harmonic transition-state theory on rev-vdW-DF2 gives the reaction MoF5* + AlH2* → MoF4* + AlH2F* on Mo(110) (remark: this method missed its lab check on barriers) a log10 k_fwd (s⁻¹ per site, unit coverages) at 200 °C of 7.7, a log10 k_fwd (s⁻¹ per site, unit coverages) at 300 °C of 8.3, a log10 k_fwd (s⁻¹ per site, unit coverages) at 400 °C of 8.8 and a log10 of the site-normalized backward rate constant in s⁻¹ at unit coverages, 300 °C of -4.0.